As3Cd2CsMg2 in P4mm by GGA-PBEsol => calculated E_gap 0.9 eV
Ti2CdC in P63/mmc by r2SCAN meta-GGA => calculated E_gap 0.0 eV
NaLaOsH6 in F-43m by DD-RSH-CAM => calculated E_gap 4.6 eV
Cu2Ga4Sc in R-3m by r2SCAN+SOC => calculated E_gap 0.0 eV
TiTeSe4 in C2/m, on the lattice of ZrTeSe4 by HSE06+D3(BJ) => calculated E_gap 0.4 eV
AgGa2LiTe4 in I-4, +3.6% uniaxial strain parallel to [110] by HSE06 hybrid DFT => calculated E_gap 1.8 eV
wurtzite boron monophosphide, -2.4% uniaxial strain parallel to [0001] by HISS => calculated E_gap 2.1 eV [experiment: unstrained BP (zinc blende, F-43m): band gap 2.0 eV]
AsMn2PSe8 in P-1 by vdW-DF-cx => calculated E_gap 0.0 eV
MgTi3C in Pm-3m by r2SCAN+SOC => calculated E_gap 0.0 eV
PtCo2Si2 in P4/mbm by HSE06 hybrid DFT => calculated E_gap 0.0 eV
AuBa2FO2 in R-3m by HSE06 hybrid DFT => calculated E_gap 3.5 eV
AlHfPd2 in P4/mmm, on the lattice of MgHfPd2 by HSE06 hybrid DFT => calculated E_gap 0.0 eV [experiment: unstrained AlHfPd2 (L2_1, Fm-3m): band gap 0 eV (a metal, no gap)]